Calculations on SiC (space group P63/mmc) with SCAN (remark: doubtful: it includes the strain energy of another functional's geometry) yield a structural energy difference relative to the P63mc form of 851.5 meV per atom.